First-principles data

According to rev-vdW-DF2, the reaction MoH(Cp)* → Mo(Cp)* + H* on Si-terminated Mo3Si(110) (remark: this method puts whole depositions too far uphill) has a reaction energy with each species adsorbed separately of 0.12 eV.